Computed values

LaInGa (space group P3m1)
functional: r2SCAN
⟨ε_2^inter⟩ (800–2500 nm): 22

Ba2AgInTe5 (space group Cmc2_1)
functional: r2SCAN+rVV10
density of states effective mass for electrons: 1.3 m_0
conduction band effective density of states N_c at room temperature: 3.9e+19 cm⁻³
energy offset of the second conduction band from the first: 0.23 eV
hole effective mass: 0.89 m_0
m_h* (DOS): 1.7 m_0
valence band effective density of states N_v at room temperature: 5.5e+19 cm⁻³

Ba2SrBiO6 (space group P2_1/c)
functional: HSE06
theoretical direct band gap: 0.26 eV

CoBe3 (space group I4/mmm)
functional: r2SCAN
average partial charge on cobalt by Bader partitioning: -4.32 e
average partial charge on beryllium by Bader partitioning: 1.44 e

K5(PO4)F2 (space group Amm2)
functional: HSE06
theoretical energy band gap: 5.4 eV

BaLaAuTe3 (space group P2_1/m)
functional: r2SCAN+rVV10
m_e*: 0.46 m_0

Na2Mg2WO6 (space group C2/m)
functional: r2SCAN
electron effective mass at 2° from c*: 9.5 m_0
effective electron mass m*_e (⊥ to that direction): 1.6 m_0

Sn5SbTe4 (space group I4/m)
functional: r2SCAN+rVV10
CIELAB lightness L*: 88
colour parameter a*: 5
CIE 1976 b* coordinate: -1
chroma in the CIE L*a*b* colour space: 5